DFT results

ordered Mg0.25Zn0.75Se (I-42m)
functional: HSE06
calculated least direct gap: 2.74 eV

La2ZnNiO6 (R-3), compare: mixture
functional: RPBE
band gap in RPBE: 0.99 eV

LaPdCd2 (Cmcm)
functional: optB86b-vdW
formation energy: -0.60 eV/atom

BaCr2O4 (Pmmn)
functional: r2SCAN+U
density: 5.37 g/cm³
energy above competing phases: -64 meV/atom
lab value: BaCr2O4 (orthorhombic): density 4.9 g/cm³

ordered Hg0.4Cd0.4Zn0.2Te (C2)
functional: r²SCAN
bulk modulus: 42 GPa

Ga2PbTe (I-42d)
functional: HSE06+D3
net magnetic moment: 0.00 μB/atom

(102) YCu4Si3 surface (P4/mmm)
functional: r²SCAN
surface energy: 1.30 J/m2

AuZnGa (F-43m)
functional: r²SCAN
formation energy: -0.21 eV/atom

BaZn2O3 (Immm)
functional: r²SCAN
static dielectric constant: 24.4

(CH3NH3)2CdBr4 (Cmce)
functional: HSE06+D3
calculated least direct gap: 3.92 eV
density: 2.76 g/cm³
energy above competing phases: 52 meV/atom

pyrochlore Lu2V2O7
functional: r2SCANh
net magnetic moment: 0.18 μB/atom
lab value: saturation moment per atom 0.169 μB (pyrochlore, 4.2 K)

Heusler Cu2ZrIn
functional: r²SCAN
shear modulus: 56 GPa
Young's modulus: 147 GPa

CoGa4 (R-3m), (11-26) surface, no spin
functional: r²SCAN
work function: 4.44 eV

CaSnGeO5 (C2/c)
functional: r²SCAN
formation energy: -2.30 eV/atom

CaCuBi (P6_3/mmc)
functional: r²SCAN
shear modulus: 32 GPa
Young's modulus: 79 GPa

(20-21) FeSn2 surface (P6_222)
functional: r²SCAN
surface energy: 0.67 J/m2